{"formula": "Pd5CoFe6", "sg": "Immm, #71", "xc": "r2SCAN meta-GGA", "V/N [Å^3/atom]": 13.4}
{"formula": "Pd4PtRh", "sg": "C2/m, #12", "xc": "r2SCAN meta-GGA", "V/N [Å^3/atom]": 14.8}
{"formula": "Al3NiTi", "sg": "Cmcm, #63", "xc": "r2SCAN meta-GGA", "V/N [Å^3/atom]": 14.4}
{"formula": "Sr5Ca", "sg": "P-62m", "xc": "DFT (PBEsol)", "V/N [Å^3/atom]": 50.2}